M'-lutetium tantalate (space group No. 13) / HSE06+BSE (remark: doubtful) / binding energy of the lowest direct exciton 1.089 eV / energy of the lowest bright exciton 5.192 eV / refractive index at 589 nm with excitons 2.205
zinc-blende beryllium oxide, 2 GPa / HSE06+BSE / binding energy of the lowest direct exciton 0.634 eV / energy of the lowest bright exciton 8.941 eV / refractive index at 589 nm with excitons 1.820 [experiment: BeO (bromellite (wurtzite type), P63mc) at ambient pressure: refractive index = 1.719 (at 589 nm); BeO (wurtzite, P63mc) at ambient pressure: exciton binding energy = 175 meV]
Li2O (lithium oxide) (space group No. 225), -4.5% biaxial strain in (110), no Poisson relaxation / HSE06+BSE / binding energy of the lowest direct exciton 1.022 eV / energy of the lowest bright exciton 6.774 eV / refractive index at 589 nm with excitons 1.808 [experiment: unstrained Li2O (Fm-3m): refractive index = 1.644 (at 589.3 nm, 293 K)]
SiBr4 (space group I-42m) / HSE06+BSE / binding energy of the lowest direct exciton 2.300 eV / energy of the lowest bright exciton 4.196 eV / refractive index at 589 nm with excitons 1.811